Simulation summary

alpha-Bi2SeO5 (Aem2) (+0.8% biaxial strain in the (100) plane) was studied in rVV10 (remark: without LO-TO splitting), where its maximum zone-center phonon frequency (no LO-TO splitting) equals 743 cm⁻¹. Within MACE-MPA-0 (machine-learned potential), Y2In2AlN5 (R-3m) is found to have a formation energy per atom of -0.7 eV per atom. ZnBeGe2P2As2 (P1, no. 1) was studied in HSE06, where its theoretical energy gap equals 1.6 eV. Within HSE06, Sn2Ti6O (P-3m1, no. 164) is found to have a DOS within ~0.2 eV of E_F of 0.551 states/eV per atom.